First-principles data

PBEsol+SOC + Landauer transport gives bcc-W(110)/B/bcc-W(110) with an interfacial B areal density of 3.5 nm⁻² (listed from the bottom up, close-packed rows parallel) (remark: the same calculation in r2SCAN missed its lab check on sharp joins of pure metals; an idealized interface) a specific resistance of 0.534 fΩ m², a mean electron reflection probability of 28.5 % and a Landauer conductance per area of 0.5338 ×10¹⁵ S/m². LAK + Landauer transport predicts that the Σ7 (321)[-111] symmetric tilt grain boundary in bcc Mo (remark: the same calculation in r2SCAN missed its lab check) has a specific resistance of 0.798 fΩ m², a mean electron reflection probability of 47.8 % and a Landauer conductance per area of 0.5988 ×10¹⁵ S/m². LAK + Landauer transport gives the asymmetric 38.8° grain boundary (-8 -11 10)/(16 -5 -2) (Σ95) in CsCl-type NiAl (remark: the same calculation in r2SCAN missed its lab check on pure metals' clean boundaries; a form of nearly equal energy has another resistance) a specific resistance of 0.938 fΩ m², a mean electron reflection probability (incident from the (-8 -11 10) grain) of 50.9 %, a mean electron reflection probability (incident from the (16 -5 -2) grain) of 47.4 % and a Landauer conductance per area of 0.5241 ×10¹⁵ S/m². PBEsol + Landauer transport predicts that the asymmetric 44.4° grain boundary (1 -11 5)/(-1 -1 1) (Σ21) in fcc Cu (remark: the same calculation in r2SCAN missed its lab check) has a specific resistance of 0.205 fΩ m², a mean electron reflection probability (incident from the (1 -11 5) grain) of 20.4 %, a mean electron reflection probability (incident from the (-1 -1 1) grain) of 17.4 % and a Landauer conductance per area of 0.9199 ×10¹⁵ S/m². r²SCAN + Landauer transport predicts that the (201)[010] symmetric tilt grain boundary in C11b MoSi$_{2}$ (remark: this method missed its lab check on pure metals' clean boundaries; sensitive to the cell, as the crystal has few channels; may not be converged) has a specific resistance of 11.1 fΩ m², a mean electron reflection probability of 56.7 % and a Landauer conductance per area of 0.05090 ×10¹⁵ S/m². LAK + Landauer transport gives the bcc Mo(001) / fcc Ir(001) junction (listed from the bottom up, matched at 10:13 surface cells, strained by up to 0.8%, each crystal's close-packed rows turned from the last one's by 15°) (remark: the same calculation in r2SCAN missed its lab check; an idealized interface) a specific resistance of 1.53 fΩ m², a mean electron reflection probability (incident from the lower Mo) of 62.5 %, a mean electron reflection probability (incident from the upper Ir) of 76.8 % and a Landauer conductance per area of 0.4538 ×10¹⁵ S/m². PBEsol + Landauer transport predicts that the hcp Ru(0001) / 4 atomic planes of fcc Al(111) / hcp Ru(0001) junction (listed from the bottom up, strained by up to 2.8%, close-packed rows parallel) (remark: the same calculation in r2SCAN missed its lab check on sharp joins of pure metals; an idealized interface) has a specific resistance of 1.59 fΩ m², a mean electron reflection probability of 72.6 % and a Landauer conductance per area of 0.4553 ×10¹⁵ S/m². LAK + Landauer transport predicts that the asymmetric 22.6° grain boundary (13 -11 3)/(7 13 -9) (Σ13) in fluorite NiSi2 (remark: the same calculation in r2SCAN missed its lab check on pure metals' clean boundaries; a form of nearly equal energy has another resistance) has a specific resistance of 3.17 fΩ m², a mean electron reflection probability (incident from the (13 -11 3) grain) of 62.5 %, a mean electron reflection probability (incident from the (7 13 -9) grain) of 63.3 % and a Landauer conductance per area of 0.1981 ×10¹⁵ S/m². LAK + Landauer transport predicts that the face-centred cubic Ir(001) / Cl / face-centred cubic Ir(001) stack with Cl at 6.8 × 10¹⁴ cm⁻² (listed from the bottom up, close-packed rows parallel) (remark: the same calculation in r2SCAN missed its lab check on sharp joins of pure metals; an idealized interface; a lower structure may exist) has a specific resistance of 1.40 fΩ m², a mean electron reflection probability of 73.5 % and a Landauer conductance per area of 0.5252 ×10¹⁵ S/m². r²SCAN + Landauer transport gives the bcc Mo(110) / 45.2 O atoms per nm² / fcc Cu(111) junction (listed from the bottom up, matched at 11:14 surface cells, strained by up to 1.7%, each crystal's close-packed rows turned from the last one's by 4°) (remark: this method missed its lab check on sharp joins of pure metals; an idealized interface; a lower structure may exist) a specific resistance of 26.1 fΩ m², a mean electron reflection probability (incident from the lower Mo) of 96.8 %, a mean electron reflection probability (incident from the upper Cu) of 96.7 % and a Landauer conductance per area of 0.03702 ×10¹⁵ S/m². PBEsol + Landauer transport predicts that the Σ7 (111) twist grain boundary in fluorite CoSi2 (remark: the same calculation in r2SCAN missed its lab check on pure metals' clean boundaries) has a specific resistance of 1.81 fΩ m², a mean electron reflection probability of 60.2 % and a Landauer conductance per area of 0.3320 ×10¹⁵ S/m². LAK + Landauer transport gives the Σ3 (33-1)/(1 1 13)[1-10] asymmetric tilt grain boundary in fcc Al (remark: the same calculation in r2SCAN missed its lab check; a lower structure may exist) a specific resistance of 0.243 fΩ m², a mean electron reflection probability (incident from the (33-1) grain) of 23.0 %, a mean electron reflection probability (incident from the (1 1 13) grain) of 27.6 % and a Landauer conductance per area of 1.040 ×10¹⁵ S/m². PBEsol + Landauer transport predicts that the interface between Al- and Al$_{2}$-terminated θ-CuAl$_{2}$(110) slabs with 8.2 interfacial H atoms per nm² (listed from the bottom up, close-packed rows parallel) (remark: the same calculation in r2SCAN missed its lab check on sharp joins of pure metals; an idealized interface) has a specific resistance of 0.611 fΩ m², a mean electron reflection probability of 36.0 % and a Landauer conductance per area of 0.5904 ×10¹⁵ S/m². r²SCAN + Landauer transport predicts that an asymmetric Σ3 (77$\bar{8}$)/($\bar{1}$$\bar{1}$4) grain boundary with a [1$\bar{1}$0] tilt axis in bcc Ta (remark: this method missed its lab check; may not be converged) has a specific resistance of 0.452 fΩ m², a mean electron reflection probability (incident from the (77-8) grain) of 43.4 %, a mean electron reflection probability (incident from the (-1-14) grain) of 44.6 % and a Landauer conductance per area of 0.9723 ×10¹⁵ S/m². r²SCAN + Landauer transport gives the (118)[1-10] symmetric tilt grain boundary in C11b WSi2 (remark: this method missed its lab check on pure metals' clean boundaries; sensitive to the cell, as the crystal has few channels; may not be converged) a specific resistance of 10.5 fΩ m², a mean electron reflection probability of 61.3 % and a Landauer conductance per area of 0.05821 ×10¹⁵ S/m². PBEsol + Landauer transport gives the Σ3 (552)‖(112)[1$\bar{1}$0] asymmetric tilt grain boundary in CsCl-type IrAl (remark: the same calculation in r2SCAN missed its lab check on pure metals' clean boundaries; may not be converged) a specific resistance of 6.05 fΩ m², a mean electron reflection probability of 66.4 % and a Landauer conductance per area of 0.1097 ×10¹⁵ S/m². r²SCAN + Landauer transport gives the Σ13 [001](320) symmetrical tilt grain boundary in fcc rhodium (remark: this method missed its lab check) a specific resistance of 0.239 fΩ m², a mean electron reflection probability of 36.0 % and a Landauer conductance per area of 1.502 ×10¹⁵ S/m². PBEsol + Landauer transport gives the (21-34) twin boundary in hcp Ti (remark: the same calculation in r2SCAN missed its lab check; its magnetic state is unsure) a specific resistance of 1.97 fΩ m², a mean electron reflection probability of 56.4 % and a Landauer conductance per area of 0.2868 ×10¹⁵ S/m². PBEsol + Landauer transport predicts that the bcc Mo(110) / Hf-terminated CuAl2-type Hf2Si(110) junction (listed from the bottom up, matched at 10:3 surface cells, strained by up to 1%, close-packed rows parallel) (remark: the same calculation in r2SCAN missed its lab check on sharp joins of pure metals; an idealized interface; a lower structure may exist) has a specific resistance of 4.23 fΩ m², a mean electron reflection probability (incident from the lower Mo) of 86.6 %, a mean electron reflection probability (incident from the upper Hf2Si) of 46.3 % and a Landauer conductance per area of 0.1573 ×10¹⁵ S/m². r²SCAN + Landauer transport predicts that the rock-salt TaC(001) / fcc Cu(111) junction (listed from the bottom up, matched at 5:9 surface cells, strained by up to 1%, each crystal's close-packed rows turned from the last one's by 16°) (remark: this method missed its lab check on sharp joins of pure metals; an idealized interface) has a specific resistance of 1.37 fΩ m², a mean electron reflection probability (incident from the lower TaC) of 54.7 %, a mean electron reflection probability (incident from the upper Cu) of 61.8 % and a Landauer conductance per area of 0.4256 ×10¹⁵ S/m². LAK + Landauer transport predicts that the CsCl-type IrAl(110) / 7 atomic planes of N-terminated rock-salt TiN(111) / CsCl-type IrAl(110) junction (listed from the bottom up, matched at 6:10:6 surface cells, strained by up to 1.3%, each crystal's close-packed rows turned from the last one's by 19° then 19°) (remark: the same calculation in r2SCAN missed its lab check on sharp joins of pure metals; an idealized interface) has a specific resistance of 11.5 fΩ m², a mean electron reflection probability of 76.0 % and a Landauer conductance per area of 0.06585 ×10¹⁵ S/m². PBEsol + Landauer transport gives the Σ51 (117)[1-10] symmetric tilt grain boundary in fcc Au (remark: the same calculation in r2SCAN missed its lab check) a specific resistance of 0.167 fΩ m², a mean electron reflection probability of 12.8 % and a Landauer conductance per area of 0.7634 ×10¹⁵ S/m². LAK + Landauer transport gives the Al(111) (fcc)/NiSi(010) (MnP-type) contact (listed from the bottom up, matched at 4:1 surface cells, strained by up to 2.2%, each crystal's close-packed rows turned from the last one's by 14°) (remark: the same calculation in r2SCAN missed its lab check on sharp joins of pure metals; an idealized interface) a specific resistance of 1.13 fΩ m², a mean electron reflection probability (incident from the lower Al) of 69.3 %, a mean electron reflection probability (incident from the upper NiSi) of 24.6 % and a Landauer conductance per area of 0.4144 ×10¹⁵ S/m².